{"formula": "Si(001) slab with an additional 4 O and 1 H (model 775575)", "xc": "DFT (r2SCAN)", "total energy change from the initial state [eV]": -0.21}